{"formula": "GaSrSiH(11-20) slab", "sg": "P3m1, no. 156", "case": "8.3 Å slab", "xc": "r2SCAN meta-GGA", "film thickness t from the outermost nuclear positions [Å]": 8.647}
{"formula": "Pt6RhMn", "sg": "I4/mmm, no. 139", "case": "neutral Pt vacancy (V_Pt) (site 1 of 2), 32 atoms/cell", "xc": "PBEsol+DMFT", "largest persistent d-electron local moment in the paramagnet [μ_B]": 4.041, "maximum equal-time d-shell moment [μ_B]": 4.130}